Computed values

K2CdGeSe2S2 (space group C2) by B3LYP (remark: doubtful: it includes the strain energy of another functional's geometry) → mixing enthalpy with respect to I-42m K2CdGeSe4 and I-42m K2CdGeS4 4.113 meV per atom